Crystal & Symmetry & System & Theory & Result \\
\hline
N1 Ta1 & P$\bar{6}$2m & Pt diffusing interstitially & r2SCAN & QTAIM (Bader) net atomic charge of Pt at the saddle point -0.80 e; magnetic moment of Pt at the transition state 0 μB; relaxation volume at the saddle point 23.7 Å³; shortest Pt-N interatomic distance at the saddle point 1.99 angstrom; shortest Pt-Ta interatomic distance at the saddle point 2.39 angstrom \\
Si2 Zr1 & Cmcm & Pt$_\text{i}$ & r2SCAN & partial charge on platinum from Bader analysis -2.70 e; magnetic moment on the Pt atom 0 μB; Ω$_{rel}$ 19.1 Å³; closest Pt-Si contact 2.34 angstrom; closest Pt-Zr contact 2.95 angstrom \\
Ir & Fm$\bar{3}$m & (111) cleavage through a layer of substitutional Pt on Ir sites, Pt coverage 3.91 atoms nm⁻² or 1 per 4 primitive 1×1 cells, no net cell charge, cleavage through a 2.22 Å interlayer gap, Pt on the relaxed free surface after separation & r2SCAN & partial charge on platinum from Bader analysis -0.20 e; closest Pt-Ir contact 2.72 angstrom; vertical position of Pt with respect to the outermost host atom (positive outward) 0.12 angstrom \\
B2 Ti1 & P6/mmm & Pt diffusing by the vacancy mechanism, occupying the Ti lattice site, associated with a missing Ti atom & r2SCAN & Bader charge of Pt in the lowest-energy configuration -0.16 e; μ(Pt) in the lowest-energy state 0 μB; ΔV$_{rel}$ (ground state) 0.9 Å³; minimum Pt-B distance in the ground state 2.30 angstrom; minimum Pt-Ti distance in the ground state 2.93 angstrom \\